First-principles data

rev-vdW-DF2 run on reaction C2* → 2 C* on Ru(0001) precovered with 11.8 F per nm², 1.02 nm² surface supercell (remark: the barrier may be too high, as the path starts above the reactants' lowest state) finished: breaking C–C bond length in the transition state = 1.99 Å, ν‡ (magnitude of the imaginary frequency, fixed slab) = 412 cm-1, net QTAIM charge on the adsorbate in the transition state = -0.74 e, ZPE correction to E_a,fwd = -0.07 eV